Compound & Symmetry & System & Functional & Remark & Result \\
\hline
NiAs-type TiS & - & - & r²SCAN & - & mean magnitude of the group velocity on the Fermi surface 2.746 10⁵ m/s \\
monoclinic HfTiSe2Te2 & #10 & under uniaxial strain of -2% in the [010] direction & LDA (VWN) & - & density of states within about 0.2 eV of the Fermi energy 0.325 states/eV per atom \\
Au3NbSeTe3 & R3m & - & MS2 & - & formation enthalpy -0.27 eV per atom \\
rhombohedral Y6WO12 (yttrium tungsten oxide) & #148 & under uniaxial strain of -2.4% in the [0001] direction & DD-RSH-CAM & - & calculated E_g 5.95 eV \\
hexagonal BaAs (barium arsenide) & #189 & - & r²SCAN & - & m_h* (harmonic average over directions) 0.759 m_e \\
monoclinic CaMgHfZrN4 & #10 & - & GGA-PBEsol & - & incompressibility 181 GPa \\
tetragonal ZrIr5P (zirconium iridium phosphide) & #123 & - & HSE & - & average volume per atom 14.8 A^3/atom \\
tetragonal GeSiC2 & #115 & (001) plane strained biaxially by -1.2% & GGA-PBEsol & - & average volume per atom 10.9 A^3/atom \\
tetragonal CsKTl2Pb2 intermetallic & #99 & - & HISS & without LO-TO splitting & ω_max(Γ) 100 cm⁻¹ \\
tetragonal IrTaO4 (iridium tantalum oxide) & #109 & - & GGA-PBEsol & without LO-TO splitting & ω_max(Γ) 848 cm⁻¹ \\
Mg2HgZn2Se5 & R3m & +3% uniaxial strain along [11-20] & HSE & - & wavenumber of the lowest-lying optical phonon at the Brillouin zone centre (negative if imaginary) 23.69 cm⁻¹ \\
tetragonal Li2GaBS4 & #82 & - & RPA@r2SCAN & - & formation enthalpy -1.15 eV per atom \\